formula, symmetry, system, theory, remark, result
manganese titanate (MnTiO₃), R3c, "biaxial ε∥ = -1.5%, (0001) plane", rigid-ion Morse (force field), -, E_strained − E_unstrained 5.686 meV atom⁻¹; average in-plane stress (tensile positive) -5.703 GPa
cobalt manganese phosphide CoMnP, P-62m, uniaxial strain ε = +0.75% along [1-100], MACE-MPA-0 (machine-learned potential), -, E_strained − E_unstrained 0.450 meV atom⁻¹; uniaxial stress (tension positive) 1.703 GPa
RuMoSr₂Ba₂O₈, Amm2, "biaxial ε∥ = +2%, (001) plane", SevenNet-l3i5 (machine-learned potential), -, E_strained − E_unstrained 7.786 meV atom⁻¹; average in-plane stress (tensile positive) 3.809 GPa
CdHgSTe, P3m1, +1% biaxial strain in the (0001) plane, Stillinger-Weber (force field), -, E_strained − E_unstrained 1.659 meV atom⁻¹; average in-plane stress (tensile positive) 0.915 GPa
NbW4, Fmmm, -2% uniaxial strain along [010], PET-OMat-S (machine-learned potential), -, E_strained − E_unstrained 6.219 meV atom⁻¹; uniaxial stress (tension positive) -6.088 GPa
InGaPSb, Pmm2, +1.6% biaxial strain in the (010) plane, PET-MAD-S 1.6 (machine-learned potential), -, E_strained − E_unstrained 4.672 meV atom⁻¹; average in-plane stress (tensile positive) 1.692 GPa
indium gallium aluminum nitride InGa₃Al₂N₆, Cm, "biaxial ε∥ = +1%, (001) plane", r2SCAN, -, E_strained − E_unstrained 2.881 meV atom⁻¹; average in-plane stress (tensile positive) 4.004 GPa
trigonal selenium, -, "biaxial ε∥ = +2.4%, (11-20) plane", r2SCAN+rVV10, -, E_strained − E_unstrained 5.253 meV atom⁻¹; average in-plane stress (tensile positive) 1.347 GPa
Ge₃Si, R-3m, "biaxial ε∥ = +0.5%, (0001) plane", Tersoff (force field), -, E_strained − E_unstrained 0.662 meV atom⁻¹; average in-plane stress (tensile positive) 0.954 GPa
AgAuNi4Sn4, Pm, -2.4% uniaxial strain along [010], SevenNet-l3i5 (machine-learned potential), -, E_strained − E_unstrained 1.827 meV atom⁻¹; uniaxial stress (tension positive) -1.311 GPa
TiZrHfSiO₈, P2, "biaxial ε∥ = -1%, (100) plane", MACE-MPA-0+D3(BJ) (machine-learned potential), -, E_strained − E_unstrained 1.690 meV atom⁻¹; average in-plane stress (tensile positive) -2.230 GPa
Ta3WSi2, C2, +1.2% shear strain between [001] and [010], SevenNet-l3i5 (machine-learned potential), -, E_strained − E_unstrained 0.642 meV atom⁻¹; shear component of the stress tensor 1.085 GPa
NaMnH3, Pm-3m, +1.5% biaxial strain in the (111) plane, LDA (VWN), not the ground state; doubtful: it includes the strain energy of another functional's geometry, E_strained − E_unstrained 5.127 meV atom⁻¹
iron nickel boride FeNiB, Ima2, "biaxial ε∥ = +3.6%, (001) plane", PET-OMat-S (machine-learned potential), -, E_strained − E_unstrained 22.86 meV atom⁻¹; average in-plane stress (tensile positive) 11.19 GPa
hafnium zirconium tin sulfide HfZrSnS₆, P3m1, "biaxial ε∥ = +2.25%, (0001) plane", PBE+D3(BJ), -, E_strained − E_unstrained 10.42 meV atom⁻¹; average in-plane stress (tensile positive) 3.337 GPa
zirconium molybdenum nitride ZrMoN₂, R-3m, under +5.4% shear between [11-20] and [0001], SevenNet-l3i5 (machine-learned potential), -, E_strained − E_unstrained 9.469 meV atom⁻¹; shear component of the stress tensor 4.935 GPa